formula  case  theory  remark  result
amorphous InGaZnO4  O atom (bonded to 2 Ga and 1 Zn; to 3 Ga without the defect; 1.62 Å from the defect) at an O vacancy (charge 0; the missing O was bonded to 2 Ga and 1 Zn; nearest metals Ga at 1.1 Å, Zn at 2.1 Å, Ga at 2.8 Å, Ga at 3.0 Å and Ga at 3.2 Å)  r²SCAN  not checked against measurements; a learned potential made the glass; with the core hole its sign may differ  O 1s BE shift (initial state only) vs. mean O BE of the defect-free film -0.03 eV; initial-state O 1s core-level shift (CLS) from the same atom's binding energy in the pristine structure -0.52 eV
a-In-Zn-O (cation ratio In:Zn = 1:1)  O atom (bonded to 1 In and 3 Zn; 3.33 Å from the defect) at an O vacancy (charge 0; the missing O was bonded to 3 In and 1 Zn; nearest metals Zn at 1.8 Å, In at 2.0 Å, In at 2.5 Å, In at 2.7 Å and Zn at 2.8 Å)  r²SCAN  not checked against measurements; a learned potential made the glass; with the core hole its sign may differ  O 1s BE shift (initial state only) vs. mean O BE of the defect-free film -0.17 eV; initial-state O 1s core-level shift (CLS) from the same atom's binding energy in the pristine structure 0.07 eV
amorphous oxide with a metal composition of In:Ga:Zn = 1:4:1  O vacancy holding one H (charge +1)  r²SCAN  not checked against measurements; a learned potential made the glass; without the cell's charged background, about 0.2 eV higher per unit of positive charge; with the core hole its sign may differ; some sites include a lasting rearrangement of the glass  mean of 6 per-site averages of the initial-state O 1s XPS binding energy shift for oxygen within 4 Å of the defect, with respect to the same atoms in its absence 0.12 eV; defect-induced change in the average initial-state 1s binding energy of the same oxygen atoms within 4 Å of the defect (minimum across 6 sites) -0.03 eV; initial-state chemical shift of the O 1s binding energy (average for neighbouring O atoms up to 4 Å from the defect, relative to their own defect-free values, upper end of the range over 6 sites) 0.22 eV
a-In-Ga-O (cation ratio In:Ga = 1:2)  O atom (bonded to 2 In and 2 Ga; 2.70 Å from the defect) at interstitial H (charge +1; as a hydroxyl; nearest metals Ga at 2.4 Å, In at 2.5 Å, Ga at 2.6 Å, In at 2.7 Å and Ga at 2.8 Å)  r²SCAN  not checked against measurements; a learned potential made the glass; without the cell's charged background, about 0.2 eV higher per unit of positive charge; with the core hole its sign may differ  O 1s BE shift (initial state only) vs. mean O BE of the defect-free film 0.03 eV; initial-state O 1s core-level shift (CLS) from the same atom's binding energy in the pristine structure -0.09 eV